Calculated properties

We ran WC on PtAu₃ in P4/mmm, #123 and found that its DOS near E_F (about ±0.2 eV) is 0.415 states/eV per atom and its ⟨v_F⟩ is 7.955 10⁵ m/s. We ran HISS on FePd₂Ni₆ in C2/m, #12 and found that its DOS near E_F (about ±0.2 eV) is 0.280 states/eV per atom, its spin polarisation near the Fermi level is -28.62 % and its largest single-site spin moment (m_max) is 3.491 Bohr magnetons.